Simulation summary

Al(CH$_{3}$CH(CH$_{2}$)CH$_{3}$)Cl$_{2}$ adsorbate on Al$_{3}$Sc(111) with mixed Al/Sc termination / RPBE//rev-vdW-DF2 (remark: the same calculation in rev-vdW-DF2 missed its lab check) / adsorption energy, with more negative values meaning stronger binding -0.61 eV / formation energy (reference phases: Al(s), CH$_{4}$(g), HCl(g), H$_{2}$(g)) 0.44 eV
reaction [Cu(H$_{2}$O)$_{6}$]²⁺ + H$_{2}$P$_{2}$O$_{7}$²⁻ ⇌ [Cu(H$_{2}$P$_{2}$O$_{7}$)(H$_{2}$O)$_{5}$] + H$_{2}$O in aqueous solution, ligand, in any protonation state: pyrophosphate / ωB97M-V/SMD//B3LYP-D4 with no outer waters (remark: this method missed its lab check; the method's mean absolute error on like measurements is 8.1 log units) / common logarithm of the equilibrium binding constant at 25 °C 12.1 / standard reaction Gibbs energy at 25 °C -69.3 kJ mol⁻¹
Ta at the Rh/SiO$_{2}$ coincidence phase boundary, (111) plane of Rh against the O-terminated (0001) plane of α-quartz SiO$_{2}$, one solute per 0.81 nm² of interface, lattice-matched at 13:4 surface cells with a 13.9° twist, mismatch strain of -1.5% and -1.5% taken up by SiO$_{2}$ / r2SCAN (remark: not checked against measurements; an idealized interface, with no sites tried inside the SiO2) / minimum segregation energy over all sites, relative to a substitutional site in bulk Rh (negative if bound) -1.88 eV
the gas-phase reaction MnCp(CO)2(NH3) → MnCp(CO)2 + NH3 / r2SCAN-D4//PBE0-D3(BJ) (remark: this method missed its lab check; a ground state's spin is unsure) / bond dissociation enthalpy (BDE) at 298 K 118.0 kJ mol⁻¹
gas-phase dissociative ionization e⁻ + SiH3(NHtBu) → SiH2(NHtBu) + H⁺ + 2 e⁻ / r2SCAN-D4//ωB97X-D3(BJ) (remark: not checked against measurements) / thermodynamic threshold energy at 0 K 17.21 eV
gas-phase reaction Pt(MeCp)(CH3)3 → Pt(CH3)2 + cyclo[C(CH3)CH(CH3)CHCHCH] / CCSD(T)//PBE0-D3(BJ) (remark: not checked against measurements) / ΔH$_{rxn}$ at 298 K 148.3 kJ mol⁻¹
dried amorphous SiO$_{2}$ surface with strained, exposed Si and a free OH density of 1.4 nm⁻², C atom (in C7H6O; bonded to 3 C) of reacted benzaldehyde (inserted into a surface Si-O bond), adsorbate coverage of 0.69 per nm² / PBEsol ΔSCF on r2SCAN+rVV10 geometries (remark: not checked against measurements; one small patch, and a learned potential made the glass; the surface is metastable, as it has a lower form; other products may be lower) / core-level C 1s binding-energy shift (relative to C bonded to 3 C in gaseous benzaldehyde) -0.86 eV
rutile TiO$_{2}$ with 2 Ti replaced by Al and 1 oxygen vacancy in a supercell of 8 formula units, lowest-energy config. found, (100) film, ε$_{biaxial}$ = -1%, SG P1 / r2SCAN+rVV10 (remark: not checked against measurements) / Ti effective coordination number 5.4 / maximum deviation of titanium from its ideal crystallographic position 0.44 Å / maximum deviation of oxygen from its ideal crystallographic position 0.28 Å